Simulation summary

MACE-MPA-0 (machine-learned potential) gives In₃Ga₂AlP₆ (indium gallium aluminum phosphide) in Cm a ΘD (elastic) of 345.0 K.
GFN1-xTB (tight binding) predicts that GaP in P-6m2 has a ΘD (elastic) of 286.8 K. When GaP (zincblende, F-43m) is measured, the Debye temperature is 445 K.
DFT (PBE) predicts that Se in P3121 (remark: doubtful: it relaxed to a cell whose proportions differ from the given one's by over 8%) has a ΘD (elastic) of 129.2 K. In the lab, it shows a Debye temperature of 151.7 K (0 to 4.5 K, calorimetric).
GFN1-xTB (tight binding) predicts that GaAs in P63/mmc has a ΘD (elastic) of 197.4 K. Experimentally, GaAs (cubic, F-43m) has a Debye temperature of 345 K (300 K).
PET-OMAD-S+D3(BJ) (machine-learned potential) predicts that Ga2AlAs2Sb in Cm has a ΘD (elastic) of 302.7 K.
DFT (r2SCAN) gives Ga₃PAs₂ in P3m1 a ΘD (elastic) of 375.9 K.
GFN1-xTB (tight binding) predicts that GeSi₄C₅ in I4̄m2 has a ΘD (elastic) of 890.6 K.
DFT (PBEsol) gives AgAlCl4 in P-42c a ΘD (elastic) of 107.3 K.